DFT results

- tetragonal CdCrSn (P4/nmm): r²SCAN+rVV10 electronic DOS in a window of about ±0.4 eV centered on the Fermi energy 0.487 states/eV per atom, highest phonon frequency at q = 0 for the cell used in the calculation 221.0 cm⁻¹, max. atomic spin moment m<sub>s</sub> 3.790 μB
- Hf2SnSTe5 (Cm): mTASK electronic DOS in a window of about ±0.4 eV centered on the Fermi energy 0.391 states/eV per atom